We ran MACE-MPA-0 (machine-learned potential) on Ti8C2N in C2/m and found that its volume per atom is 13.7 A^3/atom. We ran DFT-r2SCAN on Hf3TiAl8 in R3m and found that its a is 5.225 Å and its lattice constant c is 25.59 Å.